Calculated properties

crystal  space group  case  method  remark  result
CoPt₂Ni  P2/m, #10  -  PBEsol  -  formation energy -0.02 eV per atom
Sn2PbGeSe8  P2/m  +4.5% shear strain between [100] and [010]  r²SCAN+rVV10  -  density of states within about 0.4 eV of the Fermi level 0.485 states/eV per atom
CaPd2Sn  R-3m  -  r²SCAN+rVV10  -  formation energy -0.73 eV per atom
FeIn₂Si  P6₃/mmc, #194  -  PBEsol  -  elastic constant C13 65.14 GPa; elastic constant C33 51.17 GPa; elastic constant C44 17.62 GPa; largest spin moment on one atom 0.979 μB; Poisson's ratio (Hill average) 0.358; longitudinal speed of sound in a polycrystal 3.706 km/s
Al₅N₄Sb  R3m, #160  -  r²SCAN+D3(BJ)  -  density of states within about 0.2 eV of the Fermi level 0.088 states/eV per atom
TaTi₃  I4/mmm, #139  -  r2SCAN  -  resistivity at 300 K 47.2 μΩ cm
SrSnS3  Pnma  on the lattice of CaSnS3  r2SCAN  -  static dielectric constant 22.5
TiTaS3Se  P3m1  -  r2SCAN  -  density of states within about 0.2 eV of the Fermi level 0.400 states/eV per atom
Ag₃SbO₄  P4̄3n, #218  -2% uniaxial strain along [110]  PET-OMat-S (machine-learned potential)  -  energy relative to the unstrained cell 0.531 meV/atom; uniaxial stress, positive in tension -0.687 GPa
ZrTiGe  I4/mmm  -  r2SCAN  -  volume 18.1 Å³ per atom
CaMgO₂  P4/nmm, #129  -  MS2  -  volume 12.7 Å³ per atom
MnZn₅  Cmmm, #65  -  PET-OMat-S (machine-learned potential)  -  formation energy -0.02 eV per atom
CuInAl₃GaO₈  R3m, #160  -  PBEsol  -  volume 10.2 Å³ per atom
YTeF  R-3m  -  HSE06  -  formation energy -2.78 eV per atom
HfPdPtAu  F222, #22  -  PBEsol  -  density of states within about 0.4 eV of the Fermi level 0.289 states/eV per atom; highest zone-centre vibration of the computed cell 185.2 cm⁻¹; energy of mixing from HfPd2Au and HfPt2Au in the I4/mmm structure -8.278 meV/atom
AlB2-type BaGa₂  -  -  rev-vdW-DF2  -  volume 28.5 Å³ per atom
Ti₄WRu₃  P4/mmm, #123  -  r2SCAN  -  density of states within about 0.2 eV of the Fermi level 0.495 states/eV per atom
Al4BAs3Sb2  R3m  at 0.5 GPa  HSE06  -  calculated band gap 0.00 eV
TaTiSi  P6̄2m, #189  -  r2SCAN  -  volume 15.6 Å³ per atom
Ca₄Pd₄ZnHg  C2/m, #12  -  HSE06  -  density of states within about 0.2 eV of the Fermi level 0.353 states/eV per atom
Mn₂CuMoO₆  R3, #146  -  r²SCAN-L  doubtful: it includes the strain energy of another functional's geometry  formation energy -1.69 eV per atom
InAl3P2Sb2  Cm  +0.75% shear strain between [010] and [001]  revTPSS  -  calculated band gap 0.85 eV
V₅Ru  Cmmm, #65  +1.5% biaxial strain in the (100) plane  SG4  -  volume 13.1 Å³ per atom
CaHfGa  P4/nmm, #129  -  PBEsol  -  density of states within about 0.2 eV of the Fermi level 0.751 states/eV per atom; shear modulus (Hill average) 26.90 GPa; Young's modulus (Hill average) 69.28 GPa; elastic constant C11 94.50 GPa; elastic constant C12 24.90 GPa; elastic constant C13 42.34 GPa